Computed values

Compound, Symmetry, System, Theory, Result, measured
Ru2Co2Ni, "P2/m, monoclinic", -, GGA-PBEsol, cell volume per atom 11.8 Å^3/atom, -
ordered CaSe0.25Te0.75, "Cmmm, orthorhombic", -, WC, E_f -1.81 eV atom⁻¹, -
TiGeO4, P21212, on the lattice of SnGeO4, HSE, calculated energy band gap 3.48 eV, -
GePb3, "I-42d, tetragonal", -, MACE-MPA-0 (machine-learned potential), E_f 0.28 eV atom⁻¹, -
SrAg2Al2, "I4/mmm, tetragonal", -, r²SCAN, ρ0λ along c 12.06 10⁻¹⁶ Ω m², -
La6In2NO, "Fm-3m, cubic", -, GGA-PBEsol, longitudinal acoustic velocity (polycrystalline average) 4.267 km s⁻¹; transverse acoustic velocity vT in polycrystalline form 2.453 km s⁻¹; Debye temperature ΘD from the average sound velocity 275.4 K, -
NbVRh2Pt2Zn2, "C222, orthorhombic", -, r²SCAN, E_f -0.60 eV atom⁻¹, -
zinc blende cadmium telluride, "F-43m, cubic", P = 2 GPa, GGA-PBEsol, Poisson's ratio (Voigt–Reuss–Hill average) 0.382; longitudinal acoustic velocity (polycrystalline average) 3.347 km s⁻¹; transverse acoustic velocity vT in polycrystalline form 1.461 km s⁻¹; Debye temperature ΘD from the average sound velocity 153.5 K, "CdTe (cubic, F-43m) at ambient pressure: Debye temperature 160 K; CdTe (zincblende, F-43m) at ambient pressure: Poisson's ratio 0.41, longitudinal speed of sound 3.35 km/s, transverse speed of sound 1.7 km/s (300 K)"